Computed values

CuAl [Pmmn] by DFT (r2SCAN) -> electrons per atom (filled shells, Cu 3d) 9.7, band centre from the Fermi level (filled shells, Cu 3d) -3.94 eV, electrons per atom (filled shells, Al 3p) 2.5, band centre from the Fermi level (filled shells, Al 3p) -4.58 eV
Pt2CuIn4 [R-3m] by DFT (r2SCAN) -> electrons per atom (filled shells, Pt 5d) 9.1, band centre from the Fermi level (filled shells, Pt 5d) -3.42 eV, electrons per atom (filled shells, Cu 3d) 9.7, band centre from the Fermi level (filled shells, Cu 3d) -2.93 eV, electrons per atom (filled shells, In 5s) 1.2, band centre from the Fermi level (filled shells, In 5s) -5.51 eV
C6H4I2N2O2 [P21/c] by r²SCAN+rVV10 -> electrons per atom (filled shells, C 2p) 2.6, band centre from the valence band top (filled shells, C 2p) -5.18 eV, electrons per atom (filled shells, H 1s) 0.6, band centre from the valence band top (filled shells, H 1s) -6.73 eV, electrons per atom (filled shells, O 2p) 4.3, band centre from the valence band top (filled shells, O 2p) -4.91 eV
La3Au4Zn2 [Amm2] by DFT (r2SCAN) -> electrons per atom (filled shells, Zn 3d) 10, band centre from the Fermi level (filled shells, Zn 3d) -7.31 eV